Crystal  System  Functional  Remark  Result
amorphous Si$_{3}$N$_{4}$ surface with 4.3 NH$_{2}$ nm⁻² and 4.3 NH nm⁻²  reaction C6H4N3* + H2 → benzotriazole + H* at a full inhibitor layer of benzotriazole (bound by benzotriazole + NH2* → C6H4N3* + NH3; 3.4 per nm²), at a gas pressure of 10 Pa, in a 1.16 nm² simulation cell  transition-state theory on r2SCAN+rVV10  this method missed its lab check on layers' densities and losses; its edge-sharing tetrahedra may be unusually reactive; one patch of a glass that a learned potential made; the slab has a lower form  Arrhenius E$_{a}$ of the reaction from the adsorbed state at 250 °C 2.35 eV; log10 of the prefactor of the reaction from the adsorbed state in s⁻¹ at 250 °C 10.1; log10 of the rate constant from the adsorbed state in s⁻¹ at 250 °C -12.6; log10 of the rate constant of the reverse reaction in s⁻¹ at 250 °C -6.2; Arrhenius desorption energy E$_{des}$ of the gaseous product, T = 250 °C 0.89 eV; log10 of the pre-exponential factor for product desorption in s⁻¹ at 250 °C 17.7
bare Cu(111)  reaction [C4H9O3P]H* + HfCp(NMe2)3 → [C4H9O3P]Hf(C5H5)(NMe2)2* + HNMe2 (HfCp(NMe2)3 = (cyclopentadienyl)tris(dimethylamido)hafnium) at a full inhibitor layer of butylphosphonic acid (bound by BuPO3H2 → PC4H10O3* + ½ H2; 5.4 per nm²), less one molecule per cell,, 1.48 nm² cell  optB88-vdW//r2SCAN+rVV10  not checked against measurements; the reference layer relaxed to a lower form  adsorbed-product state energy with respect to the isolated reactants 0.91 eV